How well do first-principles methods describe Gd2GeO5 (P21/c)?

Density. Calculations give 7.1 g/cm³ with r2SCAN and 7.2 g/cm³ with r2SCAN+rVV10. Measurements give 7.07 g/cm³.